First-principles data

According to HSE06, PbHo2O2 in I4/mmm (remark: 4f moments left out) has a total magnetic moment per atom of 0.00 μB/atom.
According to r2SCAN, In5Ni2Sc4 (2 0 -1) in #10 (spin-restricted) has a surface energy per unit area of 1.19 J/m².
At the r²SCAN, Reuss's bound at 300 K level, MnCoGa in I4mm shows a Reuss bulk modulus KR at 300 K (r2SCAN) of 141.7 GPa.
At the HSE06 level, beta-PtO2 shows a calculated smallest direct band-gap energy Eg,dir of 2.19 eV.